First-principles data

We ran DFT-r2SCAN on CuSc3Zn2 (space group P4/mmm) and found that its imaginary part of the interband dielectric function at 0.5 eV is 41, its imaginary part of the interband dielectric function at 0.75 eV is 13, its imaginary part of the interband dielectric function at 1 eV is 7.2, its imaginary part of the interband dielectric function at 1.25 eV is 12, its imaginary part of the interband dielectric function at 1.5 eV is 14 and its imaginary part of the interband dielectric function at 2 eV is 13.
When C11H15FN2O5 (space group C2) is calculated with r²SCAN+rVV10, the electron m* (∥ b) is 5.4 m_e and the electron effective mass at 17° from the normal to the ab plane is 23 m_e.
When C16H14Ag4I5N (space group Pc) is calculated with r²SCAN+rVV10 shifted to the HSE06 gap, the long-wavelength limit of the optical refractive index n_∞ is 2.04, the optical dielectric constant is 4.17, the refractive index at a wavelength of 589 nm is 2.16, the long-wavelength Δn is 0.087, the Δn(589 nm) is 0.125 and the E_onset (direct absorption, α = 1/μm) is 2.27 eV.
When Cs3AuPo (space group P63/m) is calculated with r²SCAN+rVV10, the imaginary part of the interband dielectric function at 0.5 eV is 1.1, the imaginary part of the interband dielectric function at 0.75 eV is 0.11, the imaginary part of the interband dielectric function at 1 eV is 0.60, the imaginary part of the interband dielectric function at 1.25 eV is 0.42, the imaginary part of the interband dielectric function at 1.5 eV is 0.31 and the imaginary part of the interband dielectric function at 2 eV is 0.65.
When NRh2Y6 (space group P2_1/c) is calculated with DFT-r2SCAN, the shortest Y–N bond length is 2.40 Å and the shortest Y–Rh bond length is 2.75 Å.
We ran r²SCAN+U on FeGdO3Rb (space group P2_1/m) and found that its volume per atom is 18 A^3/atom.
When Ba2MgS5Sn (space group Cmc2_1) is calculated with r²SCAN + SOC, the valence-band spin-splitting energy is 12 meV, the valence-band spin-splitting coefficient α is 0.28 eV Å, the magnitude of the conduction-band spin splitting is 0.00 meV and the conduction-band spin-splitting constant α is 0.08 eV Å.
We ran DFT-r2SCAN on Au2MgPt (space group P4/mmm) and found that its CIELAB lightness L* is 84, its colour parameter a* is 1, its CIELAB b* is 7 and its CIELAB chroma C* is 7.
When Pd2Sb2SrZr (space group P-3m1) is calculated with DFT-r2SCAN, the electric field gradient V_zz at Sb is -4.03 ×10²¹ V/m², the η_Q(Sb) is 0.00, the absolute value of the nuclear quadrupole coupling constant of antimony is 52.9 MHz and the highest zero-field quadrupole resonance frequency of the Sb nuclei is 15.9 MHz.
We ran r²SCAN+rVV10 on C6H11Cl13N2Zn6 (space group C2) and found that its effective mass of electrons at an angle of 2° to [101] is 0.89 m_e and its electron effective mass perpendicular to that direction is 0.60 m_e.
We ran DFT-r2SCAN on AlAu3In (space group P2_1/m) and found that its imaginary part of the interband dielectric function at 0.5 eV is 107, its imaginary part of the interband dielectric function at 0.75 eV is 90, its imaginary part of the interband dielectric function at 1 eV is 55, its imaginary part of the interband dielectric function at 1.25 eV is 35, its imaginary part of the interband dielectric function at 1.5 eV is 28 and its imaginary part of the interband dielectric function at 2 eV is 17.
We ran DFT-r2SCAN on D024 Pt3Ti and found that its reflectance (λ = 450 nm) is 68 %, its reflectance (λ = 550 nm) is 60 %, its reflectance (λ = 633 nm) is 60 % and its reflectance (λ = 650 nm) is 60 %.
We ran DFT-r2SCAN on In2La3Pd3Sn (space group Amm2) and found that its Fermi-level DOS including spin-orbit effects is 0.64 per eV per atom.
We ran r²SCAN+rVV10 on LiH4IO6·H2O (space group P-1) and found that its hole eff. mass (9° from [110]) is 1.8 m_e, its hole eff. mass (11° from [011]) is 9.7 m_e and its hole eff. mass (7° from [1−11]) is 11 m_e.
When BrClK (space group C2/m) is calculated with r²SCAN+rVV10, the bulk-to-shear modulus ratio is 2.30, the P-wave velocity V_P is 3.02 km/s, the sound velocity v_T (shear mode) is 1.58 km/s, the Debye velocity is 1.77 km/s, the θ_D is 165 K and the minimum lattice thermal conductivity κ_min is 0.34 W/mK.
When Cr5Os (space group P4/mmm) is calculated with DFT-r2SCAN, the Fermi-level DOS projected onto Cr 3d orbitals (per eV per Cr atom) is 0.42 and the Fermi-level DOS projected onto Os 5d orbitals (per eV per Os atom) is 0.81.